DFT results

## MgNiAl (Imma)
DFT (r2SCAN) results
shear modulus: 74.2 GPa
elastic modulus (E): 181 GPa
Poisson's ratio: 0.22
volumetric mass density: 4.16 g/cc
hydrostatic bulk modulus: 108 GPa
A^U: 0.18

## TiCoRuAl (F-43m)
DFT (r2SCAN) results
shear modulus: 136 GPa
elastic modulus (E): 336 GPa
Poisson's ratio: 0.24
volumetric mass density: 7.53 g/cc
hydrostatic bulk modulus: 216 GPa
A^U: 0.01

## AuSO4 (Pbca)
r2SCAN+rVV10 results
shear modulus: 11.9 GPa
elastic modulus (E): 30.8 GPa
Poisson's ratio: 0.29
volumetric mass density: 5.63 g/cc
hydrostatic bulk modulus: 24.4 GPa
A^U: 0.59

## LiCa2IO6 (P2_1/c)
DFT (r2SCAN) results
shear modulus: 50.8 GPa
elastic modulus (E): 129 GPa
Poisson's ratio: 0.27
volumetric mass density: 4.39 g/cc
hydrostatic bulk modulus: 91.4 GPa
A^U: 0.56

## Sr3Au4P2 (C2/m)
DFT (r2SCAN) results
shear modulus: 34.0 GPa
elastic modulus (E): 87.2 GPa
Poisson's ratio: 0.28
volumetric mass density: 8.58 g/cc
hydrostatic bulk modulus: 63.7 GPa
A^U: 0.36

## CdIn2GeAs4 (I-42m)
r2SCAN+rVV10 results
shear modulus: 29.7 GPa
elastic modulus (E): 76.7 GPa
Poisson's ratio: 0.29
volumetric mass density: 5.59 g/cc
hydrostatic bulk modulus: 61.9 GPa
A^U: 0.69

## SrTiSi2O7 (Cmcm)
DFT (r2SCAN) results
shear modulus: 50.4 GPa
elastic modulus (E): 130 GPa
Poisson's ratio: 0.29
volumetric mass density: 3.68 g/cc
hydrostatic bulk modulus: 98.3 GPa
A^U: 2.9

## Ba2Mg3H10 (C2/m)
DFT (r2SCAN) results
shear modulus: 28.2 GPa
elastic modulus (E): 68.9 GPa
Poisson's ratio: 0.22
volumetric mass density: 3.12 g/cc
hydrostatic bulk modulus: 40.8 GPa
A^U: 0.88